rutile tin(IV) oxide (P4_2/mnm), Y on the Sn site, charge 0, spin 1/2, about Cs symmetry, nucleus: Sn with 6 O at 1.99 to 2.15 Å, 2.15 Å from the atom with the most spin by PBEsol on HSE06 geometries → Voronoi spin population of the atom -0.005 electrons
amorphous In-Zn oxide (In:Zn = 1:5), In atom (with a share of the trapped electrons; neighbours O at 2.13, 2.20, 2.24, 2.39 and 2.42 Å; nearest metal Zn at 2.60 Å; 3.0 Å from the defect) at interstitial H (charge -1; as a hydroxyl; nearest metals Zn at 2.5 Å, Zn at 2.5 Å, Zn at 2.6 Å, Zn at 2.7 Å and In at 2.9 Å) by HSE06 on r2SCAN geometries (remark: such values missed their lab check, which had only other elements; a learned potential made the glass; it may ionize in a larger cell; metals trap two of the electrons, and in HSE06 such forms are almost never as stable as charge +1; includes a lasting rearrangement of the glass) → ¹¹⁵In quadrupolar coupling constant C_Q -248 MHz, EFG tensor asymmetry 0.36
Ta(110) at a terrace loading of 0.8 F/nm², etch step *TaO + *F → TaOF(g) (the Ta is an adatom, and takes F from the terrace), 1.23 nm² supercell by RPBE//r2SCAN+rVV10 (remark: not checked against measurements; a higher saddle may lie on the way) → reverse activation barrier relative to the adsorbed products 0.76 eV, Ea,overall (largest rise from any state to a later one, incl. desorption) 4.32 eV
rearranged form of amorphous HfO2 with F, then modified (O replaced by 2 F: 3.3 per nm²), recoil ejection of HfF from the surface, HfF launched outward along the surface normal with 15.9 eV, all its atoms at one velocity, 6 Hf-F surface bonds, Hf 1.82 Å below the highest atom, 1.19 nm² cell at 0 K, single run, the outgoing fragment being the kicked atoms with any ligands still hanging on, minus any that broke away by r2SCAN molecular dynamics (remark: may be off, as the trajectory didn't conserve energy well; a learned potential made the glass) → restoring force on the departing fragment at 14.51 fs 5.09 eV/Å, restoring force on the departing fragment at 26.91 fs 7.49 eV/Å, restoring force on the departing fragment at 43.34 fs 7.76 eV/Å, restoring force on the departing fragment at 65.4 fs 2.64 eV/Å, restoring force on the departing fragment at 89.78 fs 2.43 eV/Å, restoring force on the departing fragment at 115.8 fs -0.48 eV/Å
thermal atomic layer deposition of iridium on Ir(100) from Ir(MeCp)(chd) with H2 as the co-reactant, doses: 10 Pa for 2 s then 100 Pa for 10 s, with 5 s purges, chd: 1,3-cyclohexadiene by a mean-field microkinetic model on optB88-vdW//rev-vdW-DF2 (worse than guessing on published processes) (remark: this model missed its lab check; the precursor already loosens a ligand as it lands; the model has no sink for the precursor's carbon, so any that stays limits growth; no sign that the precursor is stable) → maximum ALD window temperature in a 50–400 °C scan 400 °C
bare Ge(100) p(2×2) surface with tilted dimers, Al atom (bonded to 3 C, and to 2 Ge of the surface) of intact adsorbed AlMe3, adsorbate coverage of 0.78 per nm² by r2SCAN on r2SCAN+rVV10 geometries (remark: at best metastable, as a reacted form is lower) → Bader atomic charge q(Al) in the electronic ground state 2.18 e, Bader charge on core-ionised Al, counting the hole's positive charge 1.71 e, Bader electron gain ΔN of the adsorbate in response to core ionization (overestimates the transferred charge) 0.88
beta-gallium sesquioxide, Fe–H complex (Fe_Ga–H_i), ground-state configuration in each charge state by HSE06 hybrid DFT (remark: the supercell may bias an open shell's anisotropy; not checked against measurements) → CTL (+1/0) referenced to the valence band edge, cell volume changed hydrostatically by -1.5% 3.104 eV, CTL (+1/0) referenced to the valence band edge, cell volume changed hydrostatically by +1.5% 3.046 eV, thermodynamic transition level ε(+1/0) relative to the valence band maximum under -2% biaxial strain in the (001) plane 3.217 eV, thermodynamic transition level ε(+1/0) relative to the valence band maximum under +2% biaxial strain in the (001) plane 2.869 eV, defect level E(+1/0) − Ev, uniaxially stressed along [100] to -1% strain 3.096 eV, defect level E(+1/0) − Ev, uniaxially stressed along [100] to +1% strain 3.054 eV
bare Mo(110), band of the torsion of CH3 bonded to three Mo (one mode per cell) at the reacting site before the step Me* → CH2* + H* (earlier: Me is adsorbed alone), 1.1 nm² cell by r2SCAN+rVV10 (remark: not checked against measurements) → integrated IR absorption intensity per cell, polarised along the surface normal 0.0 km/mol